DFT results

[transition-state theory on rev-vdW-DF2//r²SCAN+rVV10] hydroxylated monoclinic HfO2(-111), with 2.3 terminal OH and 2.3 bridging OH per nm², reaction O-H* + HfCl4 → O-HfCl3* + HCl at a full inhibitor layer of butanethiol (bound by BuSH + OH* → C4H9S* + H2O; 3.8 per nm²), 1.31 nm² cell, gas at 10 Pa (remark: not checked against measurements; from a constrained structure, not a true saddle; other bonds change too; the true top may be higher; with estimated vibrations): log10 of the net rate per site in s⁻¹, ignoring competing reactions (150 °C) = -10.7, log10 of the net rate per site in s⁻¹, ignoring competing reactions (250 °C) = -8.9, log10 of the net rate per site in s⁻¹, ignoring competing reactions (350 °C) = -7.7
[r²SCAN+rVV10] model of the native oxide film on cobalt, wurtzite CoO(0001) with bridging OH at a surface density of 5.7 nm⁻², reaction [C4H9O3P]H* + Ru(EtCp)2 → [C4H9O3P]Ru(EtCp)* + EtCpH (Ru(EtCp)2 = bis(ethylcyclopentadienyl)ruthenium) at a full inhibitor layer of butylphosphonic acid (bound by BuPO3H2 → PC4H10O3* + H*; 2.8 per nm²), cell footprint 1.40 nm² (remark: an unconfirmed saddle): Bader charge of the reacting O atom at the transition state = -1.42 e, Bader charge of the reacting H atom at the transition state = 0.45 e, Bader charge of the reacting Ru atom at the transition state = 0.78 e, Bader charge of the reacting C atom at the transition state = -0.20 e
[transition-state theory on rev-vdW-DF2//r²SCAN+rVV10] clean W(110) surface, reaction [C6H13S]* + HfCp(NMe2)3 → NMe2* + [C6H13S]Hf(C5H5)(NMe2)2 (HfCp(NMe2)3 = (cyclopentadienyl)tris(dimethylamido)hafnium) at a full inhibitor layer of hexanethiol (bound by HexSH → C6H13S* + ½ H2; 6.1 per nm²), at a gas pressure of 10 Pa, in a 1.48 nm² simulation cell (remark: not checked against measurements; from a constrained structure, not a true saddle; with estimated vibrations): log10 of the rate constant of the reaction from the adsorbed state in s⁻¹ (250 °C) = -132.8
[transition-state theory on r²SCAN+rVV10] amorphous MoO3 slab with a surface OH density of 4.1 per nm², modeling the native oxide on molybdenum, reaction O-H* + Ru(EtCp)2 → O-Ru(EtCp)* + EtCpH (Ru(EtCp)2 = bis(ethylcyclopentadienyl)ruthenium) at a full inhibitor layer of pyridine (bound by pyridine → C5H4N* + H*; 2.0 per nm²), at a gas pressure of 10 Pa, in a 1.46 nm² simulation cell (remark: not checked against measurements; a higher saddle may lie on the way; no saddle was found; one patch of a glass that a learned potential made; the products lie above the transition state; with estimated vibrations): log10 of the reaction probability per collision (250 °C) = -12.1
[transition-state theory on r²SCAN+rVV10] amorphous SiO2 with 4.1 OH per nm², HfCl4 adsorbed on a full inhibitor layer of octylphosphonic acid (bound by OctPO3H2 + OH* → PC8H18O3* + H2O; 4.1 per nm²), less one molecule per cell,, 1.45 nm² cell (remark: not checked against measurements; it binds more strongly between the inhibitors; one patch of a glass that a learned potential made; rates may be too high at low temperature; the reference layer relaxed to a lower form; the slab has a lower form; with estimated vibrations): Arrhenius activation energy of molecular desorption (250 °C) = 0.54 eV, log10 of the prefactor of molecular desorption in s⁻¹ (250 °C) = 16.5, log10 of the rate constant of molecular desorption in s⁻¹ (150 °C) = 10.0, log10 of the rate constant of molecular desorption in s⁻¹ (250 °C) = 11.3, log10 of the rate constant of molecular desorption in s⁻¹ (350 °C) = 12.1
[transition-state theory on rev-vdW-DF2//r²SCAN+rVV10] clean Cu(111) surface, dicarbonyl(cyclopentadienyl)cobalt adsorbed on a full inhibitor layer of acetylacetone (enol) (bound by Hacac → C5H7O2* + ½ H2; 2.7 per nm²), less one molecule per cell,, at a gas pressure of 10 Pa, in a 1.48 nm² simulation cell (remark: not checked against measurements; the inhibitors move aside, over an unknown barrier; with estimated vibrations): log10 of the equilibrium fractional coverage by the intact molecule, ignoring reactions (250 °C) = -5.1
[transition-state theory on optB88-vdW//r²SCAN+rVV10] clean Ru(0001) surface, tris(acetylacetonato)ruthenium adsorbed on a full inhibitor layer of acetic acid (bound by AcOH → C2H3O2* + ½ H2; 7.6 per nm²), at a gas pressure of 10 Pa, in a 1.57 nm² simulation cell (remark: not checked against measurements; with estimated vibrations): log10 of the equilibrium fractional coverage by the intact molecule, ignoring reactions (250 °C) = -8.2
[optB88-vdW//r²SCAN+rVV10] clean Mo(110) surface, MoCl5 adsorbed on a full inhibitor layer of CF3C2H4SH (bound by CF3C2H4SH → C3H4SF3* + ½ H2; 5.9 per nm²), cell footprint 1.54 nm² (remark: not checked against measurements): molecular adsorption energy (negative if bound) = -0.57 eV
[transition-state theory on rev-vdW-DF2//r²SCAN+rVV10] hydroxylated rutile SnO2(110), with 4.7 terminal OH and 4.7 bridging OH per nm², MoO2Cl2 adsorbed on a full inhibitor layer of (dimethylamino)trimethylsilane (bound by SiMe3(NMe2) + H* → SiC3H9* + C2H7N; 2.3 per nm²), less one molecule per cell,, cell footprint 1.29 nm² (remark: not checked against measurements; sensitive to the slab's thickness; with estimated vibrations): log10 of the rate constant of molecular desorption in s⁻¹ (250 °C) = 12.0
[transition-state theory on optB88-vdW//r²SCAN+rVV10] bare TiN(100), reaction Mo(CO)6 → Mo(CO)5* + CO* at a full inhibitor layer of hexafluoroacetylacetone (enol) (bound by Hhfac → C5HO2F6* + ½ H2; 2.8 per nm²), less one molecule per cell,, 1.78 nm² cell, gas at 10 Pa (remark: not checked against measurements; its electronic state is in doubt; with estimated vibrations): Arrhenius activation energy of the reaction from the adsorbed state (250 °C) = 1.55 eV, log10 of the rate constant of the reaction from the adsorbed state in s⁻¹ (250 °C) = -1.8, log10 of the reverse rate constant in s⁻¹ (250 °C) = 6.3, log10 of the forward rate per site in s⁻¹, ignoring the reverse reaction (250 °C) = -10.4
[transition-state theory on rev-vdW-DF2//r²SCAN+rVV10] amorphous Al2O3 with 7.2 OH/nm², (cyclopentadienyl)indium adsorbed on a full inhibitor layer of (dimethylamino)trimethylsilane (bound by SiMe3(NMe2) + H* → SiC3H9* + C2H7N; 2.7 per nm²), at a gas pressure of 10 Pa, in a 1.11 nm² simulation cell (remark: not checked against measurements; one patch of a glass that a learned potential made; the slab has a lower form; with estimated vibrations): log10 of the equilibrium fractional coverage by the intact molecule, ignoring reactions (250 °C) = -8.5
[transition-state theory on rev-vdW-DF2//r²SCAN+rVV10] disordered RuO2 layer on Ru(0001), with 3.8 OH per nm² (a model of ruthenium's native oxide), reaction O-H* + Hf(NMe2)4 → O-Hf(NMe2)3* + HNMe2 (Hf(NMe2)4 = tetrakis(dimethylamido)hafnium) at a full inhibitor layer of bis(dimethylamino)dimethylsilane (bound by SiMe2(NMe2)2 + H* → SiC4H12N* + C2H7N; 1.9 per nm²), 1.57 nm² cell, gas at 10 Pa (remark: not checked against measurements; from a constrained structure, not a true saddle; its electronic state is in doubt; one patch of a glass that a learned potential made; the top may be a constrained point on the way into the layer; with estimated vibrations): Arrhenius activation energy of the reaction from the adsorbed state (250 °C) = 0.97 eV, log10 of the rate constant of the reaction from the adsorbed state in s⁻¹ (250 °C) = 3.7, log10 of the reverse rate constant in s⁻¹ (250 °C) = 3.9, log10 of the reaction probability per collision (250 °C) = -12.8
[transition-state theory on HSE06-D3(BJ)//r²SCAN+rVV10] amorphous Si3N4 with 4.3 NH2 and 4.3 NH per nm², reaction N-H* + MoCp2H2 → N-MoH2(C5H5)* + CpH (MoCp2H2 = bis(cyclopentadienyl)dihydridomolybdenum) at a full inhibitor layer of acetic acid (bound by AcOH + NH2* → C2H3O2* + NH3; 4.3 per nm²), less one molecule per cell,, 1.16 nm² cell, gas at 10 Pa (remark: not checked against measurements; its edge-sharing tetrahedra may be unusually reactive; one patch of a glass that a learned potential made; the slab has a lower form; with estimated vibrations): log10 of the net rate per site in s⁻¹, ignoring competing reactions (150 °C) = -34.7, log10 of the net rate per site in s⁻¹, ignoring competing reactions (250 °C) = -28.4, log10 of the net rate per site in s⁻¹, ignoring competing reactions (350 °C) = -24.1
[r²SCAN+rVV10] AlN(0001), with NH2 on three in four of the top Al atoms and NH3 on the rest, carrying the product of Ru(PhEt)(Et-chd) → Ru(PhEt)* + Et-chd, reaction Ru(PhEt)* + H2 → RuH(PhEt·H)*, cell footprint 1.00 nm² (remark: a structure isn't fully relaxed; the path runs on past a lower product; the polar slab has an unscreened field; the precursor's own reaction is doubtful): length of the new H-C bond in the product = 1.10 Å, length of the new Ru-H bond in the product = 1.60 Å
[transition-state theory on r²SCAN+rVV10] clean Co(0001) surface, reaction [C4H9O3P]H* + Hf(NMe2)4 → [C4H9O3P]Hf(NMe2)3* + HNMe2 (Hf(NMe2)4 = tetrakis(dimethylamido)hafnium) at a full inhibitor layer of butylphosphonic acid (bound by BuPO3H2 → PC4H10O3* + ½ H2; 5.4 per nm²), at a gas pressure of 10 Pa, in a 1.47 nm² simulation cell (remark: not checked against measurements; a structure isn't fully relaxed; from a constrained structure, not a true saddle; the final products' energy is unknown; with estimated vibrations): log10 of the net rate per site in s⁻¹, ignoring competing reactions (150 °C) = -45.7, log10 of the net rate per site in s⁻¹, ignoring competing reactions (250 °C) = -38.0, log10 of the net rate per site in s⁻¹, ignoring competing reactions (350 °C) = -32.7
[transition-state theory on rev-vdW-DF2//r²SCAN+rVV10] Si(100)-(2×1) with one Si–NH2 and one Si–H per dimer and all Si–NH2 sites along the same edge of the row, reaction N-H* + RuCp2 → N-Ru(C5H5)* + CpH (RuCp2 = bis(cyclopentadienyl)ruthenium), at a gas pressure of 10 Pa, in a 1.18 nm² simulation cell (remark: this method missed its lab check on sticking probabilities; a higher saddle may lie on the way; with estimated vibrations): Arrhenius activation energy of the reaction from the adsorbed state (250 °C) = 2.07 eV, log10 of the rate constant of the reaction from the adsorbed state in s⁻¹ (250 °C) = -6.4, log10 of the reverse rate constant in s⁻¹ (250 °C) = 8.9, log10 of the reaction probability per collision (250 °C) = -18.1